compound & symmetry & method & result & experimental value \\
\hline
RhAl3 & Cmcm & GGA-PBEsol & bulk modulus B 130 GPa & - \\
BiTaO4 & I41/a & r²SCAN & length of lattice vector a 5.324 Å; length of lattice vector c 11.32 Å; calculated density 9.396 g/cm^3; average distance from each atom to its closest neighbor 1.968 Å & BiTaO4 (phase not stated): density = 9.149 g/cm³ (from XRD lattice parameters) \\